{"formula": "orthorhombic Ag3Cu5", "sg": "Cmmm", "xc": "DFT (r2SCAN)", "N(E) within ~0.4 eV of EF [states/eV per atom]": 0.264}
{"formula": "orthorhombic SiW2 (010) surface", "sg": "Fddd", "case": "4.2 Å thick film", "xc": "hybrid DFT (HSE06)", "calculated band gap [eV]": 0.00}
{"formula": "Pd2Te2SeS", "sg": "P3m1", "xc": "HSE06+D3(BJ)", "calculated band gap [eV]": 0.00}
{"formula": "V5B2Ge", "sg": "I4/mcm", "xc": "SOGGA11", "N(E) within ~0.4 eV of EF [states/eV per atom]": 0.487}
{"formula": "4H-I2Pb", "case": "ultrathin sheet, 1 monolayer", "xc": "r²SCAN+D3(BJ)", "energy of cleavage [J m-2]": 0.16}
{"formula": "triclinic In2LaPd8", "sg": "P-1", "xc": "DFT (PBEsol)", "remark": "doubtful: it relaxed to a cell whose proportions differ from the given one's by over 8%; without LO-TO splitting", "highest optical phonon frequency at Γ [cm^-1]": 189}
{"formula": "tetragonal Fe4Pd4Rh", "sg": "I4/mmm", "xc": "BLYP", "N(E) within ~0.2 eV of EF [states/eV per atom]": 1.127, "electron spin polarization in an energy window around EF [%]": -65.89, "maximum local spin moment [Bohr magnetons]": 2.972}
{"formula": "hexagonal LaNi4Sc", "sg": "P6/mmm", "xc": "DFT (PBEsol)", "ΔHf [eV atom⁻¹]": -0.31}
{"formula": "tetragonal GeIn4S3", "sg": "I4/mmm", "xc": "hybrid DFT (HSE06)", "N(E) within ~0.2 eV of EF [states/eV per atom]": 0.229}
{"formula": "monoclinic IrNiY2 (010) surface", "sg": "P2_1/m", "case": "8.1 Å thick film", "xc": "vdW-DF", "remark": "doubtful: it includes the strain energy of another functional's geometry", "specific surface energy [J m-2]": 1.55}
{"formula": "MgSnCoF6", "sg": "P312", "case": "(11-20) surface, 8.0 Å film", "xc": "CHGNet 0.3.0 (machine-learned potential)", "specific surface energy [J m-2]": 0.26}
{"formula": "hexagonal Te2W", "sg": "P-6m2", "case": "ultrathin sheet, 1 monolayer", "xc": "rev-vdW-DF2", "energy of cleavage [J m-2]": 0.32}
{"formula": "Mg4CdZnO6", "sg": "C2/m", "case": "neutral Cd-on-Zn antisite, 48-atom cell, from the pure elements", "xc": "DFT (r2SCAN)", "formation energy E_f [eV]": 0.78}
{"formula": "Zr2AuZn", "sg": "P4/mmm", "case": "(110) surface, 8.7 Å film", "xc": "rev-vdW-DF2", "work function Φ [eV]": 4.08}
{"formula": "orthorhombic Sc2Se2Te (100) surface", "sg": "Immm", "case": "3.9 Å thick film", "xc": "TM", "electron affinity χ [eV]": 4.17}
{"formula": "hexagonal Au2Ga2HfLa (11-20) surface", "sg": "P-6m2", "case": "6.7 Å thick film", "xc": "hybrid DFT (HSE06)", "N(E) within ~0.2 eV of EF [states/eV per atom]": 0.533}
{"formula": "Mg2La8In", "sg": "C2/m", "case": "(001) surface, 15.2 Å film", "xc": "DFT (r2SCAN)", "work function Φ [eV]": 2.98}
{"formula": "Ga3Sr2Zn6", "case": "thin film exposing the (10-10) face, slab thickness of about 13 Å, indexed in the ordered cell, Ga atoms nearest the surface replaced with In", "xc": "DFT (PBEsol)", "average distance from each atom to its closest neighbor [Å]": 2.672, "vertical height h between the lowest and highest atoms [Å]": 12.51, "substituent–host nearest-neighbor distance in the film [Å]": 2.781}
{"formula": "orthorhombic Ba2Se3", "sg": "Cmc2_1", "case": "substitutional cesium on the barium site, 1/12 substitution", "xc": "r²SCAN+D3(BJ)", "net spin magnetic moment per cell [Bohr magnetons]": 1, "maximum local spin moment [Bohr magnetons]": 0.178}
{"formula": "monoclinic In4SSe2Te", "sg": "Pm", "xc": "HLE17", "hole effective mass (harmonic mean over directions) [mₑ]": 0.310}
{"formula": "cubic MgRhRuSi", "sg": "F-43m", "xc": "DFT (r2SCAN)", "a-axis lattice constant [Å]": 5.941, "ρ_calc [g/cm3]": 8.121, "average distance from each atom to its closest neighbor [Å]": 2.572, "minimum nearest-neighbour distance [Å]": 2.572}
{"formula": "tetragonal AgAlZr2 (100) surface", "sg": "I4/mmm", "case": "4.3 Å thick film", "xc": "MACE-MPA-0 (machine-learned potential)", "specific surface energy [J m-2]": 1.45}
{"formula": "monoclinic AlInN4ScY", "sg": "P2/m", "xc": "DFT (PBEsol)", "speed of sound (longitudinal, polycrystalline) [km/s]": 7.625, "polycrystalline transverse sound velocity [km/s]": 4.327, "Debye temperature from elastic wave velocities [K]": 633.6}
{"formula": "tetragonal Ag2NiO2Se2Sr2", "sg": "I4/mmm", "case": "neutral missing silver atom, 36-atom supercell", "xc": "hybrid DFT (HSE06)", "remark": "doubtful: the run may have ended in a false, metastable or unconverged electronic or spin state", "net spin magnetic moment per cell [Bohr magnetons]": 2.085, "maximum local spin moment [Bohr magnetons]": 1.667}